Calculated properties

| crystal | symmetry | case | functional | result |
|---|---|---|---|---|
| SrAuAl2Ge | I4mm | at 1.5 GPa | r2SCAN | (V − V0)/V0 -1.855 % |
| FePdAs | P4/nmm | - | PBEsol | net magnetic moment μ 0.3 μ_B/atom |